Computed values

Formula  Symmetry  System  Method  V/N [Å³ per atom]
Ba4PoTe3  Pm-3m  +0.8% biaxial strain in the (001) plane  PBEsol  43.0
SnBr2I2  C2/c  -  LDA  36.9